Au2PdCa8 [C2/m, #12] by r2SCAN -> field gradient Vzz (Pd) -3.93 ×10²¹ V/m², field gradient's asymmetry (Pd) 0.83, quadrupole coupling size (Pd) 62.7 MHz, highest NQR line (Pd) 17.0 MHz